First-principles data

ωB97X-D3(BJ) predicts that the reaction Co(CH2CHCH2)(CO)3(g) + Si2Cl6(g) → Co(SiCl3)(CO)3(g) + SiCl3CH2CHCH2(g) (remark: an atom bridges the metal and another atom in the product) has a ΔS_rxn at 298 K and 1 bar of 29.1 J/(mol K) and a zero-point vibrational energy contribution to the heat of reaction of -2.1 kJ/mol.

ωB97X-D3(BJ) gives the oxidative addition reaction IrCl3 + Si2H6 → Ir(SiH3)2Cl3 in the gas phase (remark: a species has a lower, rearranged form) a ΔS_rxn at 298 K and 1 bar of -182.3 J/(mol K) and a zero-point vibrational energy contribution to the heat of reaction of 12.5 kJ/mol.